Computed values

Calculations on single lithium atom on free-standing graphene with a C monovacancy under a 2% biaxial tensile strain with HSE06+rVV10 on r²SCAN+rVV10 geometries (remark: the same calculation in r2SCAN+rVV10 missed its lab check) yield a relative energy of the deepest site (zero: adatom on pristine sheet) of -1.65 eV and a relative energy of the pass-through transition state (zero: adatom on pristine sheet) of 0.70 eV.
Calculations on one W atom on free-standing monolayer 1T-TiS2 with one S vacancy in the upper face with RPBE on r²SCAN+rVV10 geometries (remark: the same calculation in r2SCAN+rVV10 missed its lab check; a lower path may be missing) yield a relative energy of the pass-through transition state (zero: adatom on pristine sheet) of 1.32 eV.